Computed values

Crystal  Symmetry  Case  Method  Remark  Result
InSb (indium antimonide)  F-43m  Al on In's site at the intrinsic stacking fault on (111), in the q = 0 charge state  r²SCAN (VASP)  not checked against measurements; no larger than its uncertainty  change in the fault energy per 1% of sites (of the In sites, estimated for a dilute random solution) 0.1 mJ/m²
SnO2 (P42/mnm) with Sb on 4.17% of the Sn sites (1.1×10²¹ cm⁻³)  -  periodic array of neutral dopants, at the undoped r2SCAN lattice, no spin-orbit coupling  LAK on r²SCAN geometries  the same calculation in HSE06 missed its lab check  rise of the absorption edge (undoped host with as many electrons in rigid bands) 1.445 eV; optical effective mass (undoped host with as many electrons in rigid bands) 0.408 m_e; unscreened plasma energy (undoped host with as many electrons in rigid bands) 1.97 eV
monoclinic ZrO2  P21/c  interstitial H, charge 0, spin 1/2, about C1 symmetry, nucleus: Zr with 7 O at 2.13 to 2.26 Å and 1 H at 2.36 Å, with the most spin  r²SCAN on HSE06 geometries  not checked against measurements; this charge is never the stable one  quadrupole coupling eQVzz/h of ⁹¹Zr -12.5 MHz
Ag (silver)  Fm-3m  free-standing 1.31 nm diameter [100] nanowire, longitudinal transport at 300 K, 32 atoms per period  PBEsol + non-self-consistent spin-orbit coupling on rescaled r²SCAN geometries  not checked against measurements  ballistic conductance (Fermi level shifted by -0.2 eV) 10.6 G₀; ballistic conductance (Fermi level shifted by -0.1 eV) 11.0 G₀; ballistic conductance (Fermi level shifted by +0.1 eV) 13.8 G₀; ballistic conductance (Fermi level shifted by +0.2 eV) 12.8 G₀
polar Pca2₁ HfO2 containing Y on 6.25% of cation sites together with compensating O-site vacancies on 1.56% of O sites  -  (001) layer strained biaxially by 0%, random alloy modelled by a single Hf30Y2O63 SQS, no domain walls, long axis as 1 and polarization direction as 3, fluorite taken as the nonpolar reference  r²SCAN+rVV10  not checked against measurements  elastic constant C11 388 GPa; elastic constant C22 398 GPa; elastic constant C33 393 GPa; elastic constant C23 131 GPa; elastic constant C13 119 GPa; elastic constant C12 153 GPa
the gas-phase dissociative electron attachment e⁻ + V(OiPr) → V⁻ + OiPr  -  -  CCSD(T)//ωB97X-D3(BJ)  not checked against measurements  thermochemical threshold energy at 0 K 3.62 eV
RuO3* → RuO2* + O* on Ru(0001)  -  -  optB88-vdW//rev-vdW-DF2  this method puts whole depositions too far uphill  reaction energy (each species adsorbed separately) -0.76 eV
NiAl (nickel monoaluminide)  Pm-3m  Br_{i} defect, lowest-energy site, Br coordinated by 4 Ni and 4 Al  DFT-r2SCAN  -  shortest Br-Ni distance 2.18 Å; shortest Br-Al distance 2.22 Å; distance of Br from the nearest ideal Al site 1.52 Å